* C18H16N2O4 (P-1, no. 2): PBEsol0 calculated smallest direct gap 4.316 eV
* FeC4O4 (Ibam, no. 72), uniaxially strained by -2% along [100]: r2SCAN0 calculated band gap 4.19 eV
* GaFeTa2O8 (Cm, no. 8): r²SCAN (remark: doubtful) mean electron effective mass 3.74 m_e
* Pd5Cd (C2/m): r²SCAN density 11.48 g/cm³, mean distance to the nearest neighbour 2.784 Å, lattice constant a 4.855 Å, lattice constant b 8.403 Å, lattice constant c 4.855 Å, β of the conventional cell 109.8 °
* GaAl7P2As6 (Pm, no. 6), -2% biaxial strain parallel to (100): GGA-PBEsol calculated smallest direct gap 1.297 eV
* K2Ag2TiS4 (P1, no. 1): GGA-PBEsol volume 24.1 Å³/atom
* Ag2AlGaS4 (I-4, no. 82): GGA-PBEsol volume 20.8 Å³/atom
* La4Co4AlGa (C2, no. 5): PET-OMat-S (machine-learned potential) (remark: without LO-TO splitting) highest zone-center phonon frequency 282 cm-1
* Ti4Al2Sn5Ge (Cm, no. 8): LAK (remark: doubtful: it includes the strain energy of another functional's geometry) formation energy -0.09 eV/atom
* Pb5CdS3Te3 (P3m1, no. 156): r2SCAN+rVV10 onset of strong absorption (10 per μm) 1.482 eV, reflectance at 589 nm 52.91 %, refractive index at 589 nm 5.624, extinction coefficient at 589 nm 1.975, refractive index at 193 nm 1.200, extinction coefficient at 193 nm 1.614
* Ag2ZnSnSTe3 (Cm, no. 8), +1% biaxial strain parallel to (001): PET-MAD-S 1.6+D3(BJ) (machine-learned potential) volume 29.3 Å³/atom
* ScInTe3 (Cmc21, no. 36), uniaxially strained by -4.5% along [100]: HSE06+D3 mean transverse strain 1.141 %
* AgCuBi (I4/mmm): LDA calculated band gap 0.00 eV
* In2Si2O7 (indium disilicate) (P21/m, no. 11), same cell size and shape as Y2Si2O7: EV93 (remark: doubtful) hole mass (harmonic mean over directions) 4.878 m_e
* C12H20CoN2O12 (C2/m, no. 12), at 0.5 gigapascals: HLE16 largest spin moment on one atom 2.694 μB
* GaB4N3P2 (R3m, no. 160): GFN1-xTB (tight binding) volume 9.6 Å³/atom
* Y3ScGa2Se6 (Cm, no. 8): LDA density of states within about 0.4 eV of the Fermi level 0.492 states/eV per atom
* MgBi2Te4 (R-3m, no. 166): optPBE-vdW (remark: without LO-TO splitting) highest zone-center phonon frequency 199 cm-1
* HfGe (P63/mmc, no. 194): r²SCAN (remark: doubtful: two programs disagree under PBEsol) volume 20.7 Å³/atom
* Hf5Bi4 (I4/m), +0.8% biaxial strain in the (001) plane: MACE-MPA-0 (machine-learned potential) volume 26.2 Å³/atom
* HfZr3P4 (P3m1, no. 156): vdW-DF-C09 calculated band gap 0.00 eV
* K3NaNb4O12 (Im-3m, no. 229), -3.6% biaxial strain parallel to (111): PET-OMat-S (machine-learned potential) energy relative to the unstrained cell 33.38 meV/atom, mean in-plane stress, positive in tension -11.50 GPa
* Mo2Ag2NiAl3 (P4mm, no. 99): EAM (force field) lowest optical phonon at the zone centre (negative if imaginary) 93.16 cm⁻¹
* La4O3 (I4/mmm, no. 139), -1% biaxial strain parallel to (001): HSE calculated band gap 0.00 eV